DFT results

PET-OMat-S (machine-learned potential) gives CuHf2Ni (Amm2) an average volume per atom of 16.6 Å^3/atom.